Simulation summary

| Crystal | Case | Functional | q_Bader(Zr) [e] | Summed ligand Bader charge [e] | Distance the Zr atom is displaced outwards [Å] | Shortest bond distance from the Zr atom to the surface [Å] | Number of bonds anchoring the zirconium atom to the surface that remain |
|---|---|---|---|---|---|---|---|
| β-ZrF4 (100) surface | top Zr atom (originally bonded to 6 F) carrying 4 I (the surface has 4 F fewer), in-plane supercell area: 1.54 nm2 | r²SCAN+rVV10 | 2.21 | -1.87 | 1.90 | 2.18 | 2 |